DFT results

Calculations on LiVSe3 [Cm] with optB88-vdW yield a compression modulus of 25 GPa. With r²SCAN, we obtain for B3As2Sb [P3m1] a cell length a of 3.502 Å, a c of 8.586 Å, a mass density of 5.537 g/cm3, an average nearest-neighbor distance ⟨dNN⟩ of 2.095 Å, a min. As–1NN distance of 2.053 Å and a largest As–ligand distance in the first coordination shell of 2.130 Å. With GGA-PBEsol, we obtain for Sb3AlNAs3 [Cm] (+3% isotropic strain within the (001) plane) a lowest q = 0 optical phonon frequency ν_opt (minus sign if imaginary) of 29.00 cm^-1. Calculations on CoAuCu [P3m1] (+3% isotropic strain within the (11-20) plane) with HSE06 yield a magnetic moment per atom of 0.76 μB per atom. With MS1, we obtain for LiInTe2 [P-3m1] (-0.75% [11-20] uniaxial strain) an energy difference ΔE with respect to the unstrained lattice of 0.295 meV atom⁻¹ and a σ (uniaxial, tension positive) of -0.393 GPa. Calculations on Sr2FeO2Cl2 [I4/mmm] with r²SCAN-L yield a magnetic moment per atom of 0.52 μB per atom. Calculations on Cu10CoNi [I4/mmm] with GGA-PBEsol yield a lowest q = 0 optical phonon frequency ν_opt (minus sign if imaginary) of 94.84 cm^-1. With HSE06, we obtain for K4BeAs2 [R-3m] a calculated minimum vertical band gap of 1.572 eV.